Simulation summary

compound, space group, system, method, remark, surface formation energy [J/m²], experiment
B4 magnesium selenide, -, "(11-20) facet, film 10.5 angstroms in thickness", PET-OMat-S (machine-learned potential), -, 0.4, -
MgZnO2, "R-3m, rhombohedral", "(11-20) facet, film 4.5 angstroms in thickness", r2SCAN+D3(BJ)-ATM, -, 2.4, -
AuCd, "P-6m2, hexagonal", "(11-20) facet, film 10.6 angstroms in thickness", GGA-PBEsol, -, 0.8, -
CaCdGeP2, "P6_3mc, hexagonal", "(11-20) facet, film 7.9 angstroms in thickness", PW91, doubtful: it includes the strain energy of another functional's geometry, 0.6, -
AlBNP, P3m1, "(11-20) surface, 7.9 Å film", PET-OMat-S (machine-learned potential), -, 1.2, -
PtPdTe4, "P2_1/c, monoclinic", "(001) facet, film 10.0 angstroms in thickness", GGA-PBE, doubtful: it includes the strain energy of another functional's geometry, 0.2, -
MgAl, R-3m, "(10-10) surface, 6.2 Å film", LDA, doubtful: it includes the strain energy of another functional's geometry, 0.9, -
Ti2MnCo, "P4/mmm, tetragonal", "(110) facet, film 6.3 angstroms in thickness", MACE-MPA-0 (machine-learned potential), -, 2.3, -
IrCoSi4, "R-3m, rhombohedral", "(11-20) facet, film 5.8 angstroms in thickness", GGA-PBE, doubtful: it includes the strain energy of another functional's geometry, 1.4, -
magnesium oxide (MgO), "P4_2/mnm, tetragonal", "(100) facet, film 13.9 angstroms in thickness", AM05, doubtful: it includes the strain energy of another functional's geometry, 1.1, "MgO (Fm-3m): surface energy = 1.2 J/m² ((100) face, fracture energy, fracture experiments)"
Hf5TiC6, C2/m, "(100) surface, 4.8 Å film", GGA-PBEsol, -, 3.9, -
zinc-blende indium bismuthide, -, "(110) facet, film 9.7 angstroms in thickness", PET-OMat-S (machine-learned potential), -, 0.2, -
indium (In), "I4/mmm, tetragonal", "(101) facet, film 11.1 angstroms in thickness", GGA-PBE, -, 0.3, "In (I4/mmm): mean surface energy = 0.674 J/m² (high temperature, near melting point)"
CoNiSi2, "Pmc2_1, orthorhombic", "(010) facet, film 11.6 angstroms in thickness", GGA-PBEsol, doubtful: it includes the strain energy of another functional's geometry, 3.3, -
BaAl2Te4, I422, "(100) surface, 12.7 Å film", PBE+D4, doubtful: it includes the strain energy of another functional's geometry, 0.3, -
ruthenium (Ru), -, "(10-10) facet, film 11.7 angstroms in thickness", EAM (force field), -, 2.9, -
KNi2S2, "I4/mmm, tetragonal", "(101) facet, film 7.3 angstroms in thickness", GGA-PBE, -, 0.3, -
orthorhombic NiGe, Pnma, "(110) surface, 8.7 Å film", LDA, doubtful: it includes the strain energy of another functional's geometry, 2.0, -
LaIrP, I41md, "(110) surface, 5.8 Å film", r²SCAN, -, 1.1, -
corundum-type titanium(III) oxide, -, "(0001) facet, film 7.0 angstroms in thickness", r²SCAN, doubtful: it includes the strain energy of another functional's geometry, 1.8, -
gold (Au), "Im-3m, cubic", "(110) facet, film 6.9 angstroms in thickness", WC, doubtful: it includes the strain energy of another functional's geometry, 1.0, "Au (fcc, Fm-3m): mean surface energy = 1.4 J/m² (solid surface tension)"
niobium phosphide (NbP), "I4_1md, tetragonal", "(110) facet, film 5.9 angstroms in thickness", r²SCAN, -, 2.3, -
Ba2TiMnSb4, "I-4m2, tetragonal", "(100) facet, film 11.1 angstroms in thickness", PET-OMat-S (machine-learned potential), -, 0.6, -
hafnium nitride (HfN), "P6_3/mmc, hexagonal", "(10-10) facet, film 8.1 angstroms in thickness", PET-OMat-S (machine-learned potential), -, 1.5, -